First-principles data

A (10$\bar{1}$1)-cut slab of zirconium (thickness ≈ 10 Å) was studied in RPBE+SOC, where its density of states within about 0.2 eV of the Fermi energy equals 1.513 states/eV per atom. Within GGA-PBE, a (1 0 0)-oriented surface of intermetallic MnFeCo (space group Fmm2, No. 42) (film thickness 4.1 Å) is found to have a density of states within about 0.2 eV of the Fermi energy of 1.041 states/eV per atom, an electron spin polarization in an energy window around E$_{F}$ of -63.00 % and a maximum spin magnetic moment on a single atom of 4.196 Bohr magnetons. anti-NiAs-type niobium nitride was studied in GGA-PBEsol, where its density of states within about 0.2 eV of the Fermi energy equals 0.201 states/eV per atom and its Fermi velocity averaged over the Fermi surface equals 4.716 10⁵ m/s. Within GGA-PBEsol, the (110) surface of Fe3NiB2 (space group Fmm2) (5.4 Å film) is found to have a density of states within about 0.2 eV of the Fermi energy of 0.776 states/eV per atom, an electron spin polarization in an energy window around E$_{F}$ of -41.12 % and a maximum spin magnetic moment on a single atom of 2.666 Bohr magnetons. A (0 1 0)-oriented surface of intermetallic PdAuSn$_{8}$ (space group C222, No. 21) (film thickness 5.8 Å) was studied in r²SCAN+rVV10 (remark: doubtful), where its density of states within about 0.2 eV of the Fermi energy equals 0.173 states/eV per atom. Within r²SCAN, a (0 1 0)-oriented surface of CoPtGeSi (space group Pmc2$_{1}$, No. 26) (film thickness 18.1 Å) is found to have a density of states within about 0.2 eV of the Fermi energy of 0.289 states/eV per atom. Within GGA-PBE, a sheet of Bi2Te3-type In2Te3 (space group R-3m) (2 layers) is found to have a density of states within about 0.2 eV of the Fermi energy of 0.340 states/eV per atom. Within GGA-PBE, a (0 1 0)-oriented surface of hafnium zirconium carbide (HfZrC$_{2}$) (space group Pmmn, No. 59) (film thickness 7.0 Å) is found to have a density of states within about 0.2 eV of the Fermi energy of 0.168 states/eV per atom. lanthanum ruthenium silicide (LaRu$_{2}$Si$_{2}$) (space group I4/mmm, No. 139) was studied in BLYP, where its density of states within about 0.2 eV of the Fermi energy equals 0.426 states/eV per atom. Within GGA-PBE, a (11$\bar{2}$0)-oriented surface of intermetallic LaAgCu (space group P$\bar{6}$m2, No. 187) (film thickness 6.9 Å) is found to have a density of states within about 0.2 eV of the Fermi energy of 1.008 states/eV per atom. Within DFT-LDA, a (110)-cut slab of intermetallic Pt$_{2}$CdZn (thickness ≈ 8 Å) is found to have a density of states within about 0.2 eV of the Fermi energy of 0.356 states/eV per atom. Within PW91, Ta2NbC3 (space group P-62m) is found to have a density of states within about 0.2 eV of the Fermi energy of 0.596 states/eV per atom. Fe2P-type Pt$_{2}$Ge was studied in GGA-PBE, where its density of states within about 0.2 eV of the Fermi energy equals 0.221 states/eV per atom. orthorhombic cobalt monophosphide was studied in GGA-PBE, where its density of states within about 0.2 eV of the Fermi energy equals 0.496 states/eV per atom. Within DFT-LDA, MoN (space group P63/mmc) is found to have a density of states within about 0.2 eV of the Fermi energy of 0.385 states/eV per atom. A (11$\bar{2}$0)-oriented surface of AlB2-type vanadium diboride (space group P6/mmm, No. 191) (film thickness 7.5 Å) was studied in r²SCAN, where its density of states within about 0.2 eV of the Fermi energy equals 0.323 states/eV per atom.